Simulation summary

Task: estimate the r2SCAN+rVV10 result for an unsupported (001) nanosheet comprising 6 cationic layers of m-HfO2 (P21/c) (2 × 1 lateral supercell, no passivation, La_Hf ×1 and F_O ×1 per 53 Å² cell, dopants in the second cation plane) (remark: not checked against measurements; includes a lasting rearrangement of the host).
Answer: minimum separation d_min between lanthanum and fluorine atoms 2.35 Å and average change in host bond vectors far from the dopant sites 0.03 Å